DFT results

According to HSE06 hybrid DFT, Sc2Al3BN6 (R3) (remark: doubtful) has an electron effective mass of 1.94 mₑ.